Computed values

clean (001) surface of silicon with 2×1 periodicity, reaction PH2C(CH3)3(g) → PHC(CH3)3* + H* (dissociative adsorption) at neighbouring atoms of two dimers in one row (bare Si and bare Si), 2.36 nm² surface cell by HSE06-D3(BJ)//r²SCAN+rVV10 (remark: r2SCAN+rVV10 missed its lab check on barriers; the path was followed in a higher electronic state) -> forward reaction barrier from the adsorbed state 0.68 eV, relative energy of the transition state (zero = separated reactants) -1.34 eV, backward reaction barrier 1.05 eV
β-Ga2O3, F at an interstitial site, 1E20 defects/cc, defect charge -1, free-carrier scattering off by PBEsol (partly with r²SCAN force constants) + T-matrix and Boltzmann transport (remark: the same calculation in r2SCAN missed its lab check on dopants that give free carriers; the defect's scattering is probably a little low) -> avg. phonon-defect scattering rate (ΔIFC only, f = 1.5 THz) 1.5 ns⁻¹, avg. phonon-defect scattering rate (ΔIFC only, f = 2 THz) 7.7 ns⁻¹, avg. phonon-defect scattering rate (ΔIFC only, f = 3 THz) 44 ns⁻¹, avg. phonon-defect scattering rate (ΔIFC only, f = 4 THz) 77 ns⁻¹, avg. phonon-defect scattering rate (ΔIFC only, f = 6 THz) 83 ns⁻¹
the gas-phase abstraction NbF5 + CH3 → NbF4 + CH3F by ωB97M-V//ωB97X-D3(BJ) (remark: this method missed its lab check on activation energies) -> activation enthalpy at 298 K relative to the separated reactants on the doublet surface 103.5 kJ/mol
a-InGaZnO4 cooled at a rate of 270 × 10¹² K/s, In atom (bonded to 5 O; 3.88 Å from the defect) at an O vacancy (charge +2; the missing O was bonded to 3 In; nearest metals In at 2.3 Å, In at 2.5 Å, In at 2.7 Å, In at 3.2 Å and Ga at 3.5 Å) by HSE06 on r²SCAN geometries (remark: such values missed their lab check, which had only other elements; a learned potential made the glass; the sign means little, as η is near 1) -> ¹¹⁵In nuclear quadrupole coupling constant (C_Q) -134 MHz
trimethylsilylated α-cristobalite SiO2(101) (2.4 OSiMe3/nm², 2.4 OH/nm²), surface C atom (bonded to 3 H, and to N of the adsorbate; 5.4 Å above the adsorbate-free surface's top heavy atom) beside reacted Sn(NMe2)4 (split into C4H12N2Sn (with no bond to the surface), C2H6N (on Si) and C3H9N (with CH3 from the slab, with no bond to the surface)), at a coverage of 0.61/nm² by PBEsol ΔSCF on r²SCAN+rVV10 geometries (remark: its lab check passed, but had no case like this; one of several forms of this termination; other products may be lower) -> C 1s BE (vs. E_vac of the adsorbate-free surface, one-point calibration to experiment) 290.72 eV
monoclinic HfO2(-111) hydroxylated to 2.3 bridged and 2.3 terminal OH groups/nm², C atom (in C3H5O2; bonded to 2 O and C) of reacted EtCOOH (split into C3H5O2 (on Hf) and H (on O)), at a coverage of 0.76/nm² by PBEsol ΔSCF on r²SCAN+rVV10 geometries (remark: its lab check passed, but had no case like this; other products may be lower; less sure, as electrons probably drifted into a level that the hole pulls down) -> C 1s BE (vs. E_vac of the adsorbate-free surface, one-point calibration to experiment) 293.58 eV
isolated neutral H–Sr atom pair, lowest-lying state found, measured from the free-atom dissociation limit by scalar-relativistic ωB97M-V (remark: not checked against measurements) -> interaction energy at a separation of 0.25 Å 502.2 eV, interaction energy at a separation of 0.3 Å 344.2 eV, interaction energy at a separation of 0.35 Å 249.1 eV, interaction energy at a separation of 0.4 Å 186.3 eV, interaction energy at a separation of 0.45 Å 141.8 eV, interaction energy at a separation of 0.5 Å 108.9 eV
4H-SiC(0001) surface whose top silicon atoms each carry one chemisorbed OH, surface O atom (bonded to Si; accepting an H bond from N, accepting 2 H bonds from O; level with the adsorbate-free surface's top heavy atom) beside reacted Zr(NMe2)4 (turned into C8H26N4Zr (with H2 from the slab, on O)), at a coverage of 1.02/nm² by r²SCAN ΔSCF on r²SCAN+rVV10 geometries (remark: its lab check passed, but had no case like this; an idealized termination; other products may be lower) -> O 1s BE (vs. E_vac of the adsorbate-free surface, one-point calibration to experiment) 533.98 eV
wurtzite GaN with Gd on 33.3% of the cation sites, stress-free, one quasi-random Ga32Gd16N48 cell, uniform polarization reversal through the layered hexagonal structure by LDA -> half the switched polarization along c 109.3 μC/cm²
the first transition state in the aqueous cleavage of the Si-N bond of Si(NHSiH3)(NH2)2-NH2 (a cluster model of silicon nitride) by HF2⁻, 3 further explicit waters, etchant at 1 mol/L, associative path; at this point: Si-F forms by B3LYP-D4/C-PCM -> d(Si–N) for the bond to the leaving group 1.846 Å, imaginary frequency magnitude 115 cm^-1, interatomic distance r(Si-F) for the developing bond 2.417 Å, angle of the bond being formed to the leaving-group bond 74 deg
Si3Ge (P-4m2) with In on 6.25% of the Ge sites (7.5×10²⁰ cm⁻³), ordered alloy, periodic array of neutral dopants, at the undoped r2SCAN lattice, no spin-orbit coupling by TASK on r²SCAN geometries (remark: the same calculation in HSE06 missed its lab check) -> c-axis optical mass m*_opt (undoped host, rigid bands, same hole concentration) 0.314 m0, optical (conductivity) effective mass of holes normal to the c axis (undoped host, RBA, same carrier density) 0.315 m0
a-In–Ga–Zn–O with cation ratio In:Ga:Zn = 1:2:1, O atom (bonded to 1 In and 3 Ga; 3.13 Å from the defect) at an O vacancy holding one H (charge -1; as H on metal; the missing O was bonded to 1 In and 2 Ga; nearest metals In at 1.6 Å, Ga at 1.7 Å, Ga at 2.0 Å, Zn at 3.4 Å and In at 3.8 Å) by r2SCAN (remark: not checked against measurements; a learned potential made the glass; metals trap two of the electrons, and in HSE06 such forms are almost never as stable as charge +1; without the cell's charged background, about 0.2 eV higher per unit of positive charge; with the core hole its sign may differ) -> O 1s binding energy shift in the initial-state approximation, relative to the O mean in the pristine film 0.05 eV, O 1s BE shift (initial state only, same atom, defective minus pristine) 0.11 eV